DFT results

Task: estimate the r2SCAN+rVV10 result for monoclinic ErLi2RbBr4Cl2 [C2, No. 5].
Answer: shear modulus μ 8 GPa and Young's modulus 20 GPa

Q: What does DFT-r2SCAN give for hexagonal AlNb2TiB8 [P6/mmm, No. 191]?
A: The shear modulus μ is 192 GPa and the Young's modulus is 460 GPa.

Q: What does r2SCAN+U give for tetragonal VNbO4 [I41md, No. 109]?
A: The shear modulus μ is 98 GPa and the Young's modulus is 257 GPa.

Task: estimate the DFT-r2SCAN result for triclinic MoW3Sc4Gd4O24 [P1, No. 1].
Answer: shear modulus μ 80 GPa and Young's modulus 207 GPa

Q: What does DFT-r2SCAN give for cubic AlIrOsTi [F-43m, No. 216]?
A: The shear modulus μ is 157 GPa and the Young's modulus is 393 GPa.

Task: estimate the DFT-r2SCAN result for tetragonal BiB2S4 [P4/nnc, No. 126].
Answer: shear modulus μ 30 GPa and Young's modulus 72 GPa

Q: What does DFT-r2SCAN give for orthorhombic TiRhLiO4 [Imma, No. 74]?
A: The shear modulus μ is 56 GPa and the Young's modulus is 148 GPa.

Q: What does r2SCAN+rVV10 give for triclinic Ca7Ge4Cl28 [P-1, No. 2]?
A: The shear modulus μ is 5 GPa and the Young's modulus is 14 GPa.

Task: estimate the DFT-r2SCAN result for monoclinic LiCs2AsO3 [P21/m, No. 11].
Answer: shear modulus μ 10 GPa and Young's modulus 27 GPa

Q: What does r2SCAN+rVV10 give for Pb5Bi2Te8 [C2/m]?
A: The shear modulus μ is 25 GPa and the Young's modulus is 63 GPa.

Task: estimate the r2SCAN+D4 result for rhombohedral Mo4P3Te2 [R-3m, No. 166].
Answer: shear modulus μ 54 GPa and Young's modulus 131 GPa

Task: estimate the r2SCAN+rVV10 result for orthorhombic BeYGe2 [Cmcm, No. 63].
Answer: shear modulus μ 36 GPa and Young's modulus 95 GPa